Computed values

## amorphous indium zinc oxide (1:3 In:Zn) with one O replaced by N, charge 0, with N bonded to Zn at 1.94 Å, Zn at 2.10 Å, In at 2.28 Å, In at 2.31 Å
r2SCAN results
remark: a learned potential made the glass
net Bader charge of that nitrogen atom: -1.21 e

## complexation of [NbO(OH)3(H2O)2] by Cl⁻ in water that consumes H⁺ and yields [NbOCl(OH)2(H2O)2] plus H2O
ωB97M-V/SMD//B3LYP-D4 with no outer waters and a literature proton hydration energy results
remark: not checked against measurements, and ωB97M-V/SMD's mean absolute error on binding constants is 8.1 log units
log K at 25 °C: 6.7
standard free energy of reaction (ΔG°_r, 25 °C): -38.3 kJ mol⁻¹

## wurtzite ZnO:Ti with 2.08% cation-site substitution and 2.08% of cation sites vacant for charge compensation, stress-free, Zn46TiO48 SQS supercell, one configuration
HSE06 results
remark: not checked against measurements
open-circuit longitudinal sound velocity along the c axis: 6.29 km/s

## Ti vacancy in a stack of amorphous SiO2 between TiN(001) electrodes with 1.7 more O per nm², electrode termination layer at interface 1, number of N neighbours = 5, sheet density 8.6×10¹³/cm²
LAK results
remark: one site in one model; not checked against measurements
formation energy at the electrode's Fermi level (against hcp Ti): 3.11 eV

## hydroxylated (-111) face of monoclinic-phase ZrO2 bearing 4.5 bridging OH groups per square nanometer, Cl atom (bonded to Si, and to Zr of the surface) of intact adsorbed SiMe3Cl, surface coverage 0.75 nm⁻²
PBEsol ΔSCF on r2SCAN+rVV10 geometries results
remark: not checked against measurements; at best metastable, as a reacted form is lower
shift in chlorine 2p3/2 binding energy from that of chlorine bonded to silicon in trimethylchlorosilane (TMCS) vapor: -0.59 eV

## HCN adsorbed on Ru(10-15)
rev-vdW-DF2 results
change in zero-point vibrational energy (ZPVE) upon adsorption: 0.05 eV
net QTAIM charge on the adsorbate: -0.90 e
adsorption-induced work function shift Δφ for a surface area of 1.35 nm² per adsorbate: -0.10 eV
highest harmonic wavenumber of the adsorbate: 2927 cm⁻¹

## wurtzite AlN alloyed with Mg and Hf at 25% and 25% of the cation sites, respectively, stress-free, Al24Mg12Hf12N48 SQS supercell, one configuration
r2SCAN+rVV10 results
mean Bader charge on Al atoms: 2.49 e
mean Bader charge on Mg atoms: 1.70 e
mean Bader charge on Hf atoms: 2.33 e
mean Bader charge on N atoms: -2.25 e

## hydroxylated (10-10) face of wurtzite-phase ZnO with singly coordinated OH at 3.0 nm⁻², bridging OH at 3.0 nm⁻² and molecular H2O at 3.0 nm⁻², band of the symmetric O-H stretch of hydrogen-bonded OH2 bonded to Zn (4 modes per cell), A_cell = 1.3 nm²
rev-vdW-DF2 results
remark: such values missed their lab check in r2SCAN+rVV10
harmonic band position averaged over modes with intensities as weights: 2923 cm⁻¹

## ZnInGaO4 in R3m, substitutional titanium impurity at the indium site, atoms exchanged with reservoirs of the pure elements
rev-vdW-DF2 with HSE06 band edges results
remark: not checked against measurements
E_form (EF at midgap): -4.72 eV
most stable charge state with the Fermi level at midgap: 1 e

## clean Si0.5Ge0.5(001)-2×1, strained to the lattice of Si (−2.0%), reaction PH3(g) → PH2* + H* (dissociative adsorption) at the two atoms of one dimer (bare Si and bare Si), 2.36 nm² cell
transition-state theory on rev-vdW-DF2//r2SCAN+rVV10 results
remark: r2SCAN+rVV10 missed its lab check on barriers; one random arrangement of the alloy
log10 of the rate in s⁻¹ per unoccupied site for gas-phase reactant at 1 Torr crossing the barrier at 400 °C: 4.2
log10 of the rate in s⁻¹ per unoccupied site for gas-phase reactant at 1 Torr crossing the barrier at 600 °C: 3.8
log10 of the rate in s⁻¹ per unoccupied site for gas-phase reactant at 1 Torr crossing the barrier at 800 °C: 3.6
log10 of the rate in s⁻¹ per unoccupied site for gas-phase reactant at 1 Torr crossing the barrier at 1000 °C: 3.5
common logarithm of the rate constant in s⁻¹ for the adsorbed reactant to cross the barrier at 400 °C: 6.5
common logarithm of the rate constant in s⁻¹ for the adsorbed reactant to cross the barrier at 600 °C: 7.9

## B2H6 adsorbed on hydroxylated rutile SnO2(110), with 4.7 terminal OH and 4.7 bridging OH per nm², non-dissociative adsorption, θ = 0.78 nm⁻²
ωB97M-V//r2SCAN+rVV10 results
remark: not checked against measurements; depends on the slab's thickness
adsorption energy (negative if bound): -0.31 eV

## aqueous cleavage of the Si-H bond of Si(SiH3)(CH3)(OH)-H (a cluster model of silicon with carbon) by HF2⁻, 3 added explicit waters, c(etchant) = 1 mol/L, along the associative path
ωB97M-V/C-PCM//B3LYP-D4 results
remark: this method missed its lab check
free energy of the pre-reaction complex with respect to the isolated reactants at 25 °C: 23.3 kJ mol⁻¹
free energy of TS1 with respect to the isolated reactants at 25 °C (Si–F formation with 2 H transfers): 60.8 kJ mol⁻¹
Gibbs free energy of the intermediate (adduct) relative to the separated reactants at 25 °C: 39.1 kJ mol⁻¹
relative Gibbs energy of TS2 (Si-H cleavage and H transfer, 25 °C, separated reactants = 0): 64.9 kJ mol⁻¹
ΔGPC relative to isolated reactants (T = 25 °C): -70.1 kJ mol⁻¹